First-principles data

| formula | case | theory | remark | Et − Ev (+2/+1), a-In2O3 [eV] | Et − Ev (+2/0), a-In2O3 [eV] |
|---|---|---|---|---|---|
| O vacancy in the vicinity of the a-In2O3/a-HfO2 interface | 0.6 Å into the amorphous In2O3 from interface 1 | r2SCAN | one site in one model; one charge is only metastable; the glass itself may hold the carrier; a lower structure may be missing; the same calculation in HSE06 missed its lab check | 1.90 | 1.54 |